Computed values

| Crystal | Space group | Theory | Computed largest spacing between adjacent energy levels near the Fermi level [eV] | Computed highest occupied to lowest unoccupied eigenvalue gap [eV] |
|---|---|---|---|---|
| ordered CsCl₀.₂₅I₀.₇₅ | Cmmm, orthorhombic | evGW0@PBEsol | 6.072 | 6.072 |